According to r²SCAN+rVV10, Nd-substituted wurtzite GaN (25% cation-site substitution) (fully relaxed, single Ga36Nd12N48 SQS) has an average Bader charge of Ga of 1.62 e, an average Bader charge of Nd of 1.88 e and an average Bader charge of N of -1.68 e.